Simulation summary

Task: estimate the HSEsol result for hexagonal lithium barium phosphide (LiBaP) [P$\bar{6}$m2, No. 187].
Answer: volume 24.5 Å³/atom

Q: What does r2SCAN+U+rVV10 give for trigonal AgCoNI$_{3}$ [P$\bar{3}$1m, No. 162]?
A: The volume is 37.2 Å³/atom.

Task: estimate the PBE result for rhombohedral CsRb$_{2}$Ag$_{3}$Bi$_{2}$ intermetallic [R$\bar{3}$m, No. 166].
Answer: density 5.78 g/cm³, energy above competing phases -22 meV/atom and cohesive energy 2.15 eV/atom

Q: What does HSE06 give for double perovskite Ba2CdO6W [Fm-3m, #225]?
A: The calculated least direct gap is 4.80 eV, the calculated band gap with spin-orbit coupling is 4.52 eV, the density is 7.60 g/cm³ and the energy above competing phases is -27 meV/atom.

Q: What does r²SCAN give for triclinic GdTeI$_{6}$ [P1, No. 1]?
A: The volume is 46.7 Å³/atom.

Q: What does r²SCAN give for tetragonal copper manganese indium telluride (CuMn$_{2}$InTe$_{4}$) [I$\bar{4}$2m, No. 121]?
A: The net moment is 0.00 μB/atom.

Experiment gives CuBr (F-43m) a formation enthalpy of -25.3 kcal/mol (298 K).
Q: What does r2SCAN+D4 give for tetragonal CuBr (copper monobromide) [I4/m, No. 87]?
A: The energy of formation is -0.22 eV/atom.

Task: estimate the DD-r2SCANH with spin-orbit coupling result for tetragonal SrCdPF [P4/nmm, No. 129].
Answer: excess of the least direct gap over the band gap by DD-r2SCANH 0.00 eV

Task: estimate the r²SCAN result for Sn2Pd2Ce [P4/nmm].
Answer: net moment 0.00 μB/atom

Measurements on CdS (P63mc) find a formation enthalpy of -144 kJ/mol (298 K).
Q: What does r2SCAN+rVV10 give for rocksalt cadmium monosulfide?
A: The energy of formation is -0.75 eV/atom.

Task: estimate the r2SCAN+rVV10 result for vacancy-ordered double perovskite rubidium hexaiodoplatinate(IV).
Answer: net moment 0.00 μB/atom

Q: What does r²SCAN give for tetragonal rhenium aluminum germanide (ReAlGe) [P4/mmm, No. 123]?
A: The density is 11.10 g/cm³, the cohesive energy is 5.23 eV/atom and the states at Fermi level is 0.06 per eV per atom.